First-principles data

Rh2Pt (space group P-3m1) was studied in optB88-vdW, where its electronic density of states near the Fermi level (within about 0.4 eV) equals 1.553 states/eV per atom. The point defect Sb(Mg) (11-fold site) in Mg₉Si₅ (space group P6₃/m) (1 in 18) was studied in hybrid DFT (HSE06), where its electronic density of states near the Fermi level (within about 0.4 eV) equals 0.106 states/eV per atom. Within DFT (LDA), TiVO4 (space group I-4m2) is found to have an electronic density of states near the Fermi level (within about 0.4 eV) of 0.515 states/eV per atom, a spin polarisation of the electronic states near the Fermi level of 67.82 % and a largest single-site spin moment (m_max) of 0.712 μ_B. PdTa₂S₄Se₂ (space group C2/m) was studied in MS1, where its electronic density of states near the Fermi level (within about 0.4 eV) equals 0.133 states/eV per atom. HfSeTe (space group C2/m) was studied in r²SCAN+D3(BJ) (remark: doubtful: the average over energy may be far from the value at the Fermi level itself, and can even change the other way), where its electronic density of states near the Fermi level (within about 0.4 eV) equals 0.105 states/eV per atom. Within vdW-DF-cx, the neutral point defect Cr(Ta) (site 1 of 2) in Ti₂CrTa₃C₆ (space group C2/m) (24-atom cell) is found to have an electronic density of states near the Fermi level (within about 0.4 eV) of 0.391 states/eV per atom, a spin polarisation of the electronic states near the Fermi level of 18.89 %, a total magnetic moment per cell of 5.002 μ_B and a largest single-site spin moment (m_max) of 1.814 μ_B. Ti₄Mo₂CoNi (space group I4/mmm) was studied in DFT (PBEsol), where its electronic density of states near the Fermi level (within about 0.4 eV) equals 0.918 states/eV per atom, its Hill-averaged shear modulus G_H equals 53.23 GPa, its E_VRH equals 145.5 GPa, its maximum zone-centre vibrational frequency of the computational cell equals 309.3 cm^-1, its ΔE_mix vs. P4/mmm Ti₂MoNi and P4/mmm Ti₂MoCo equals 1.949 meV atom⁻¹ and its polycrystalline Poisson's ratio ν (Hill average) equals 0.367. Within DFT (PBEsol), the neutral point defect Ta(Al) (12-fold site) in TaCoAl₅ (space group P4/mmm) (28-atom cell) is found to have an electronic density of states near the Fermi level (within about 0.4 eV) of 0.459 states/eV per atom. The point defect Ti(Sc) (next to 3 C) in Sc₈C₃O (space group R3̄m) (1 in 16) was studied in DFT (PBEsol), where its electronic density of states near the Fermi level (within about 0.4 eV) equals 0.710 states/eV per atom. The point defect Pd(Cu) in TaRhCu₄ (space group F4̄3m) (25% Pd) was studied in hybrid DFT (HSE06), where its electronic density of states near the Fermi level (within about 0.4 eV) equals 0.427 states/eV per atom. A neutral P interstitial in NiHfP2 (space group P4/nmm) (32-atom cell) was studied in rVV10 (remark: doubtful: the average over energy may be far from the value at the Fermi level itself, and can even change the other way), where its electronic density of states near the Fermi level (within about 0.4 eV) equals 0.404 states/eV per atom. Within LDA (VWN), the neutral point defect Mgᵢ in MgYZn₄ (space group P6/mmm) (36-atom cell) is found to have an electronic density of states near the Fermi level (within about 0.4 eV) of 0.471 states/eV per atom. 1T-hafnium ditelluride (space group P3̄m1) was studied in hybrid DFT (HSE06) (remark: doubtful), where its electronic density of states near the Fermi level (within about 0.4 eV) equals 0.128 states/eV per atom. Within DFT (PBEsol), the point defect In(Ge) in LaFe₃Ge₂ (space group P6₃/mmc) (1 in 12) is found to have an electronic density of states near the Fermi level (within about 0.4 eV) of 0.855 states/eV per atom, a spin polarisation of the electronic states near the Fermi level of -24.62 %, a total magnetic moment per cell of 28.58 μ_B and a largest single-site spin moment (m_max) of 2.482 μ_B. The point defect In(Cr) in beta-dichromium nitride (1 in 18) was studied in hybrid DFT (HSE06), where its electronic density of states near the Fermi level (within about 0.4 eV) equals 0.617 states/eV per atom. Within rev-vdW-DF2, the point defect Zr(Ta) (next to 3 Mo and 11 Ta) in Ta₆Mo (space group R3̄m) (1 in 24) is found to have an electronic density of states near the Fermi level (within about 0.4 eV) of 1.209 states/eV per atom.